Simulation summary

According to r2SCAN ΔSCF, C on O's site next to Y on Hf's site in HfZrO4 (Pc) (polar orthorhombic phase, Hf and Zr in alternate (001) planes, charge -1, on the O site with 2 Hf at 2.12 to 2.24 Å and 2 Zr at 2.15 to 2.26 Å, atom: Hf with 6 O at 2.04 to 2.22 Å and 1 C at 2.12 Å, 2.1 Å from the defect) (remark: such values missed their lab check, which had only other elements; the frozen core may make Hf's shifts 10 to 20% too large) has a core-level Hf 4f binding-energy shift (relative to the perfect crystal) of -1.00 eV, an initial-state part of the Hf 4f shift (relative to the perfect crystal) of -0.76 eV and a final-state (screening) part of the Hf 4f shift (relative to the perfect crystal) of -0.24 eV. At the r²SCAN level, the 12 non-hydroxyl O atoms (those within 4 Å of the defect) at interstitial H (charge -1; as a hydroxyl; nearest metals Zn at 2.4 Å, In at 2.5 Å, Zn at 2.7 Å, In at 2.8 Å and In at 3.0 Å) in amorphous mixed oxide of indium, gallium and zinc in the atomic proportions 4:1:1 (remark: not checked against measurements; a learned potential made the glass; it may ionize in a larger cell; metals trap two of the electrons, and in HSE06 such forms are almost never as stable as charge +1; without the cell's charged background, about 0.2 eV higher per unit of positive charge) shows a mean initial-state O 1s binding-energy shift (relative to the same atoms without the defect) of -0.04 eV.